Y3ScO6 (Ia-3), migration of the yttrium vacancy, ion charge: 3, path: the easiest | HSE06 on a learned potential's paths | migration barrier via the ion's own sites only 2.30 eV
luzonite-type InGa3P4, migration of the indium vacancy, ion charge: 3, path: the easiest | r2SCAN on a learned potential's paths | migration barrier via the ion's own sites only 4.00 eV